compound & symmetry & system & functional & remark & result \\
\hline
As2SnTeSe4 & P1, No. 1 & lattice parameters set to Sb2SnTeSe4 values & DFT-PBEsol & doubtful & reciprocal of the direction-averaged inverse hole effective mass 0.793 m_0 \\
Y10FeCd3 & P6_3/mmc, No. 194 & - & DFT-PBE & - & enthalpy of formation -0.2 eV atom⁻¹ \\
BaCrSe3 & Pm-3m, No. 221 & lattice parameters set to BaMoSe3 values & DFT-HSE06 & - & net spin moment 0.6 μB per atom \\
Ag3Cd2PO6 & C2/m, No. 12 & - & DFT-HSE06 & - & calculated min. direct gap 1.629 eV \\
ordered Sr0.5Ca0.5Pt3Al2 & P6/mmm, No. 191 & lattice parameters set to SrCaPt6Ga4 values & r2SCAN-L & doubtful & density of states within about 0.4 eV of the Fermi energy 0.270 states/eV per atom \\
Ca3Mg2Au2P4 & P-3m1 & - & MACE-MPA-0+D3(BJ) (machine-learned potential) & without LO-TO splitting & highest-frequency Γ mode without LO–TO splitting 315 1/cm \\
UNiGa5 & P4/mmm, No. 123 & - & DFT-PBEsol & not the ground state; doubtful & degree of spin polarisation around EF 46.52 %; largest local magnetic moment (spin contribution) 0.963 μB \\
Tl2ZnF4 & I4/mmm & - & WC & - & reciprocal of the direction-averaged inverse hole effective mass 1.603 m_0 \\
Ag8Ni & I4/mmm & +3% biaxial strain in the (001) plane & DFT-r2SCAN & - & total energy per atom referenced to zero strain 5.563 meV atom⁻¹; average in-plane stress (σxx + σyy)/2 (tensile > 0) 1.602 GPa \\
Fe4IrPdGe2 & P-4m2 & - & rev-vdW-DF2 & - & net spin moment 1.1 μB per atom \\
ordered Mg0.5Zn0.5S & Pmc2_1, No. 26 & uniaxial strain ∥ [010]: -2.4% & DFT-r2SCAN & - & reciprocal of the direction-averaged inverse hole effective mass 0.685 m_0; total energy per atom referenced to zero strain 2.699 meV atom⁻¹; uniaxial stress (tension positive) -1.674 GPa \\
NbW2Mo4 & C2/m & -0.8% uniaxial strain along [001] & PET-MAD-S 1.6 (machine-learned potential) & - & total energy per atom referenced to zero strain 0.788 meV atom⁻¹; uniaxial stress (tension positive) -1.978 GPa \\
Mo2Ru5 & R-3m & - & DFT-PBEsol & - & density of states within about 0.2 eV of the Fermi energy 1.134 states/eV per atom; G_VRH 154.6 GPa; Hill-averaged Young's modulus 398.6 GPa; C11 541.6 GPa; C12 214.9 GPa; C13 182.2 GPa \\
Ca2TaO3 & Immm, No. 71 & - & revTPSS & - & calculated band gap Eg 0.0 eV \\
Mn4FeAl2O & P-3m1, No. 164 & - & SevenNet-l3i5 (machine-learned potential) & doubtful: it relaxed to a cell whose proportions differ from the given one's by over 8% & G_VRH 71.70 GPa; Hill-averaged Young's modulus 186.5 GPa; C11 285.8 GPa; C12 137.6 GPa; C13 94.51 GPa; C33 208.8 GPa \\
VPd3 & P6_3/mmc, No. 194 & - & PET-OMat-S (machine-learned potential) & without LO-TO splitting & highest-frequency Γ mode without LO–TO splitting 223 1/cm \\
TiNi2Pt & P4/mmm & - & DFT-PBEsol & - & V/N 12 Å^3/atom \\
C10H8Cl2F2N2Pt & P-1, No. 2 & at a pressure of 1 GPa & r2SCAN+D3(BJ) & - & CBM effective mass 2.04 m_0 \\
Hf3Zr2MnGaSb2 & Amm2, No. 38 & AFM, alternating (100) planes & DFT-HSE06 & - & V/N 22 Å^3/atom \\
SrSc2FeO6 & R-3, No. 148 & - & DFT-HSE06 & - & calculated band gap Eg 3.0 eV \\
C18H14O2Se2 & P-1, No. 2 & - & HSE06+D3 & doubtful & CBM effective mass 1.25 m_0 \\
Al3AsSeS2 & Cm & - & r2SCAN+rVV10 & - & calculated band gap Eg 0.0 eV \\
C14 TiCr2 & - & -3% (0001) biaxial strain, out-of-plane dimension fixed & MS1 & - & density of states within about 0.4 eV of the Fermi energy 0.701 states/eV per atom; total energy per atom referenced to zero strain 39.52 meV atom⁻¹; average in-plane stress (σxx + σyy)/2 (tensile > 0) -16.61 GPa \\
MnRuGe & P6_3/mmc, No. 194 & lattice parameters set to MnCoGe values & DFT-PBEsol & - & density of states within about 0.2 eV of the Fermi energy 0.517 states/eV per atom; degree of spin polarisation around EF -6.91 %; largest local magnetic moment (spin contribution) 2.304 μB; magneto-crystalline anisotropy energy per atom (positive values indicate an easy axis) -0.017 meV atom⁻¹; magneto-crystalline anisotropy energy (MAE) per volume (positive values favour an easy axis) -0.237 MJ/m³; orbital magnetic moment μL of the most magnetic species 0.018 μB \\